First-principles data

Within r2SCAN+rVV10, Ge-substituted polar orthorhombic ZrO₂ (6.25% of cation sites) with plane-by-plane dopant filling of adjacent cation planes normal to the Pca2_1 c axis (stress-free, Zr30Ge2O64 cell, uniform polarization reversal through the tetragonal structure) is found to have a mean travel of the anions relative to the cations of 0.454 Å and an effective charge of an anion over its travel of -1.94 e.